Simulation summary

Fe4ReV (F-43m, #216) by DFT-r2SCAN → elastic constant C44 108.4 GPa, largest spin moment on one atom 2.655 μB, Poisson's ratio (Hill average) 0.257, longitudinal speed of sound in a polycrystal 5.565 km/s, transverse speed of sound in a polycrystal 3.183 km/s, elastic Debye temperature 454.1 K
WMnSrO6 (P312, #149) by DFT-r2SCAN → elastic constant C44 42.59 GPa, largest spin moment on one atom 2.831 μB, Poisson's ratio (Hill average) 0.304, longitudinal speed of sound in a polycrystal 5.495 km/s, transverse speed of sound in a polycrystal 2.916 km/s, elastic Debye temperature 408.8 K
Al3InBP5 (R3m, #160) by PET-MAD-S 1.6 (machine-learned potential) → elastic constant C44 41.92 GPa, Poisson's ratio (Hill average) 0.268, Vickers hardness (empirical estimate) 7.006 GPa, longitudinal speed of sound in a polycrystal 6.944 km/s, transverse speed of sound in a polycrystal 3.909 km/s, elastic Debye temperature 478.9 K
Cs2GeCl2At2 (I4/mmm, #139) by PET-MAD-S 1.6 (machine-learned potential) → elastic constant C44 2.00 GPa, Poisson's ratio (Hill average) 0.318
Ga2ZnMgSc4 (P4/mmm, #123) by SevenNet-0 (machine-learned potential) → elastic constant C44 25.17 GPa, Poisson's ratio (Hill average) 0.409, longitudinal speed of sound in a polycrystal 4.622 km/s, transverse speed of sound in a polycrystal 1.812 km/s, elastic Debye temperature 225.7 K
SnCdPb2Se4 (R-3m, #166) by DFT-PBEsol → elastic constant C44 32.63 GPa, Poisson's ratio (Hill average) 0.314, longitudinal speed of sound in a polycrystal 3.470 km/s, transverse speed of sound in a polycrystal 1.807 km/s, elastic Debye temperature 202.4 K
Sc4Pt2PdLi (R-3m) by PET-OMat-S (machine-learned potential) → elastic constant C44 27.72 GPa, Poisson's ratio (Hill average) 0.347, longitudinal speed of sound in a polycrystal 4.346 km/s, transverse speed of sound in a polycrystal 2.103 km/s, elastic Debye temperature 267.9 K
Hg2SiSe4 (I-42m, #121), in the unit cell of Hg2SiS4 by MACE-MPA-0 (machine-learned potential) → elastic constant C44 17.25 GPa, Poisson's ratio (Hill average) 0.426, longitudinal speed of sound in a polycrystal 3.029 km/s, transverse speed of sound in a polycrystal 1.090 km/s, elastic Debye temperature 125.4 K
GaAgLa2 (Fm-3m, #225), in the unit cell of La2AgSi by SG4 → elastic constant C44 30.99 GPa, Poisson's ratio (Hill average) 0.390, longitudinal speed of sound in a polycrystal 3.360 km/s, transverse speed of sound in a polycrystal 1.427 km/s, elastic Debye temperature 163.6 K
InAuPd2 (P4/mmm, #123) by MACE-MPA-0 (machine-learned potential) → elastic constant C44 64.84 GPa, Poisson's ratio (Hill average) 0.348, longitudinal speed of sound in a polycrystal 3.901 km/s, transverse speed of sound in a polycrystal 1.885 km/s, elastic Debye temperature 244.6 K
NiPtCoCu3 (P4mm, #99) by SevenNet-l3i5 (machine-learned potential) → elastic constant C44 101.3 GPa, Poisson's ratio (Hill average) 0.365, longitudinal speed of sound in a polycrystal 4.442 km/s, transverse speed of sound in a polycrystal 2.049 km/s, elastic Debye temperature 298.0 K
Nb8Os (I4/mmm) by PET-OMat-S (machine-learned potential) → elastic constant C44 31.90 GPa, Poisson's ratio (Hill average) 0.396, longitudinal speed of sound in a polycrystal 5.061 km/s, transverse speed of sound in a polycrystal 2.101 km/s, elastic Debye temperature 271.0 K
CdHgSTe (R3m, #160) by DFT-r2SCAN → elastic constant C44 11.38 GPa, Poisson's ratio (Hill average) 0.367, longitudinal speed of sound in a polycrystal 3.189 km/s, transverse speed of sound in a polycrystal 1.462 km/s, elastic Debye temperature 157.1 K
Ir2Ca3O6 (R-3c, #167) by MACE-MPA-0 (machine-learned potential) → elastic constant C44 21.59 GPa, Poisson's ratio (Hill average) 0.394, longitudinal speed of sound in a polycrystal 3.938 km/s, transverse speed of sound in a polycrystal 1.650 km/s, elastic Debye temperature 237.8 K
SnIn2Te (I-42d, #122) by SevenNet-l3i5 (machine-learned potential) → elastic constant C44 5.64 GPa, Poisson's ratio (Hill average) 0.411, longitudinal speed of sound in a polycrystal 2.745 km/s, transverse speed of sound in a polycrystal 1.067 km/s, elastic Debye temperature 106.6 K
CdBeGeO4 (I-4, #82) by SevenNet-0+D3(BJ) (machine-learned potential) → elastic constant C44 47.85 GPa, Poisson's ratio (Hill average) 0.303, longitudinal speed of sound in a polycrystal 5.411 km/s, transverse speed of sound in a polycrystal 2.875 km/s, elastic Debye temperature 415.8 K
FeGaZn3O6 (R3m, #160) by PET-OMat-S (machine-learned potential) → elastic constant C44 48.17 GPa, Poisson's ratio (Hill average) 0.356, longitudinal speed of sound in a polycrystal 6.253 km/s, transverse speed of sound in a polycrystal 2.953 km/s, elastic Debye temperature 435.0 K
Hg2Zn2SeTe3 (P-4m2) by MACE-MPA-0 (machine-learned potential) → elastic constant C44 23.34 GPa, Poisson's ratio (Hill average) 0.324, longitudinal speed of sound in a polycrystal 3.118 km/s, transverse speed of sound in a polycrystal 1.591 km/s, elastic Debye temperature 167.9 K
FeCo3 (P6_3/mmc, #194) by PET-OMat-S (machine-learned potential) → elastic constant C44 59.39 GPa, Poisson's ratio (Hill average) 0.283, longitudinal speed of sound in a polycrystal 5.200 km/s, transverse speed of sound in a polycrystal 2.861 km/s, elastic Debye temperature 426.8 K
Ga3Zn3Au2 (R32, #155) by PET-OMAD-S (machine-learned potential) → elastic constant C44 33.99 GPa, Poisson's ratio (Hill average) 0.348, longitudinal speed of sound in a polycrystal 3.659 km/s, transverse speed of sound in a polycrystal 1.765 km/s, elastic Debye temperature 235.9 K
Na2ZnCdAs2 (P-4m2) by PET-OMat-S (machine-learned potential) → elastic constant C44 12.75 GPa, Poisson's ratio (Hill average) 0.300, longitudinal speed of sound in a polycrystal 3.354 km/s, transverse speed of sound in a polycrystal 1.792 km/s, elastic Debye temperature 210.1 K
CoHf2N2 (I4/mmm, #139) by MACE-MPA-0 (machine-learned potential) → elastic constant C44 108.3 GPa, Poisson's ratio (Hill average) 0.281, longitudinal speed of sound in a polycrystal 5.454 km/s, transverse speed of sound in a polycrystal 3.008 km/s, elastic Debye temperature 440.2 K
Al5Cu2Ta (I4/mmm, #139) by MACE-MPA-0 (machine-learned potential) → elastic constant C44 76.73 GPa, Poisson's ratio (Hill average) 0.302, longitudinal speed of sound in a polycrystal 6.012 km/s, transverse speed of sound in a polycrystal 3.204 km/s, elastic Debye temperature 437.8 K
Al2Co5 (R-3m, #166) by SevenNet-0 (machine-learned potential) → elastic constant C44 62.96 GPa, Poisson's ratio (Hill average) 0.384, longitudinal speed of sound in a polycrystal 6.331 km/s, transverse speed of sound in a polycrystal 2.744 km/s, elastic Debye temperature 409.8 K
Ni3In2As (R-3m, #166) by PET-OMat-S (machine-learned potential) → elastic constant C44 12.77 GPa, Poisson's ratio (Hill average) 0.423, longitudinal speed of sound in a polycrystal 3.961 km/s, transverse speed of sound in a polycrystal 1.448 km/s, elastic Debye temperature 197.8 K
In2CuNi (P-6m2, #187) by PET-OMat-S (machine-learned potential) → elastic constant C44 47.54 GPa, Poisson's ratio (Hill average) 0.369
Al4Cu2AgIr (P3m1, #156) by MACE-MPA-0 (machine-learned potential) → elastic constant C44 32.23 GPa, Poisson's ratio (Hill average) 0.372, longitudinal speed of sound in a polycrystal 4.827 km/s, transverse speed of sound in a polycrystal 2.176 km/s, elastic Debye temperature 294.3 K
Li4PbP2 (R-3m) by MACE-MPA-0 (machine-learned potential) → elastic constant C44 4.00 GPa, Poisson's ratio (Hill average) 0.241
SnPtY (F-43m, #216) by DFT-PBEsol → elastic constant C44 29.22 GPa, Poisson's ratio (Hill average) 0.348, longitudinal speed of sound in a polycrystal 4.000 km/s, transverse speed of sound in a polycrystal 1.932 km/s, elastic Debye temperature 225.4 K
LiYbCu2P2 (P-3m1) by PET-OMat-S (machine-learned potential) → elastic constant C44 44.16 GPa, Poisson's ratio (Hill average) 0.221, longitudinal speed of sound in a polycrystal 4.588 km/s, transverse speed of sound in a polycrystal 2.745 km/s, elastic Debye temperature 368.8 K
PtRbO6I (P312, #149), in the unit cell of KPtO6I by MACE-MPA-0 (machine-learned potential) → elastic constant C44 17.24 GPa, Poisson's ratio (Hill average) 0.316, longitudinal speed of sound in a polycrystal 3.963 km/s, transverse speed of sound in a polycrystal 2.056 km/s, elastic Debye temperature 270.7 K
Sr2AuO2I (R-3m), on the lattice of Ba2AuO2I by MACE-MPA-0 (machine-learned potential) → elastic constant C44 3.98 GPa, Poisson's ratio (Hill average) 0.310, longitudinal speed of sound in a polycrystal 2.543 km/s, transverse speed of sound in a polycrystal 1.334 km/s, elastic Debye temperature 143.1 K